A (010) film of AuSn₄ (roughly 12 Å in thickness, outermost Sn sites occupied by In) was studied in LDA (remark: doubtful), where its density of states N(E) averaged over approximately E_F ± 0.2 eV equals 0.472 states/eV per atom.

InAl₂C(101̄0) surface in P6₃/mmc (10.8 Å thick film) was studied in HSE06, where its density of states N(E) averaged over approximately E_F ± 0.2 eV equals 0.238 states/eV per atom.

PrCo₂Si₂(100) surface in I4/mmm (5.8 Å thick film) was studied in PBEsol (remark: doubtful), where its density of states N(E) averaged over approximately E_F ± 0.2 eV equals 1.867 states/eV per atom and its spin polarization ratio near the Fermi energy equals 59.96 %.

Ir₈Pd(100) surface in I4/mmm (8.1 Å thick film) was studied in LDA, where its density of states N(E) averaged over approximately E_F ± 0.2 eV equals 1.295 states/eV per atom.

Within r²SCAN, Eu₂PI(112̄0) surface in R3̄m (6.4 Å thick film) is found to have a density of states N(E) averaged over approximately E_F ± 0.2 eV of 1.074 states/eV per atom, a spin polarization ratio near the Fermi energy of 100 % and a maximum site-projected spin moment of 6.922 μ_B.

Within rVV10, the (100) surface of TiRhCu2 in I4/mmm (3.6 Å film) is found to have a density of states N(E) averaged over approximately E_F ± 0.2 eV of 0.880 states/eV per atom.

The (11-20) surface of Pt2PdGe4 in R-3m (7.9 Å film) was studied in PBEsol, where its density of states N(E) averaged over approximately E_F ± 0.2 eV equals 0.413 states/eV per atom.

Within r²SCAN, Au₂CuSn₃(112̄0) surface in P6₃22 (3.7 Å thick film) is found to have a density of states N(E) averaged over approximately E_F ± 0.2 eV of 0.435 states/eV per atom.

Within PBEsol, MgNiO₃(001) surface in Pnma (9.7 Å thick film) is found to have a density of states N(E) averaged over approximately E_F ± 0.2 eV of 0.405 states/eV per atom.

NbRh₃(111) surface in Pm3̄m (4.4 Å thick film) was studied in r²SCAN, where its density of states N(E) averaged over approximately E_F ± 0.2 eV equals 1.054 states/eV per atom.

Within LDA, IrCu(100) surface in C2/m (17.1 Å thick film) is found to have a density of states N(E) averaged over approximately E_F ± 0.2 eV of 1.204 states/eV per atom.

HfGe(010) surface in Cmcm (10.0 Å thick film) was studied in PBEsol, where its density of states N(E) averaged over approximately E_F ± 0.2 eV equals 0.596 states/eV per atom.

Within PBEsol+SOC, UCu₂P₂(112̄0) surface in P3̄m1 (5.8 Å thick film) is found to have a density of states N(E) averaged over approximately E_F ± 0.2 eV of 1.046 states/eV per atom, a maximum site-projected spin moment of 1.925 μ_B and a largest single-atom μ_orb (magnitude) of 2.348 μ_B.

Within BLYP, LaPdGaAl(112̄0) surface in R3m (4.2 Å thick film) is found to have a density of states N(E) averaged over approximately E_F ± 0.2 eV of 1.189 states/eV per atom.

Within r²SCAN, MnPd₄(110) surface in I4/m (12.9 Å thick film) (remark: not the ground state) is found to have a density of states N(E) averaged over approximately E_F ± 0.2 eV of 0.851 states/eV per atom, a spin polarization ratio near the Fermi energy of -27.01 % and a maximum site-projected spin moment of 4.327 μ_B.

Within r²SCAN, the (11-20) surface of Ta3MoGa2C2 in P3m1 (4.6 Å film) is found to have a density of states N(E) averaged over approximately E_F ± 0.2 eV of 0.469 states/eV per atom.

Within vdW-DF, RhCu₄Al₅(101) surface in P4/m (10.9 Å thick film) is found to have a density of states N(E) averaged over approximately E_F ± 0.2 eV of 0.315 states/eV per atom.

Within PBEsol, Ag₂In(001) surface in Pnma (13.2 Å thick film) is found to have a density of states N(E) averaged over approximately E_F ± 0.2 eV of 0.375 states/eV per atom.

Within PBEsol, Pd₆AuSb₂(010) surface in C2/m (8.3 Å thick film) is found to have a density of states N(E) averaged over approximately E_F ± 0.2 eV of 0.504 states/eV per atom.

Within r2SCAN+SOC, BaIrPtGa₂(100) surface in P4/nmm (10.9 Å thick film) is found to have a density of states N(E) averaged over approximately E_F ± 0.2 eV of 0.487 states/eV per atom.

Sc₃GaO(101̄0) surface in P6₃/mmc (21.0 Å thick film) was studied in HSEsol, where its density of states N(E) averaged over approximately E_F ± 0.2 eV equals 0.758 states/eV per atom.

Within r2SCAN+SOC, Ta₃Al(001) surface in Cmcm (7.0 Å thick film) is found to have a density of states N(E) averaged over approximately E_F ± 0.2 eV of 0.827 states/eV per atom.

CoPt2Ni in I4/mmm was studied in r²SCAN, where its density of states N(E) averaged over approximately E_F ± 0.2 eV equals 0.898 states/eV per atom, its average electron speed at the Fermi level equals 3.486 10⁵ m/s, its spin polarization ratio near the Fermi energy equals -65.27 % and its maximum site-projected spin moment equals 2.198 μ_B.

LaPd₅Al₂(100) surface in I4/mmm (10.4 Å thick film) was studied in PBEsol, where its density of states N(E) averaged over approximately E_F ± 0.2 eV equals 0.430 states/eV per atom.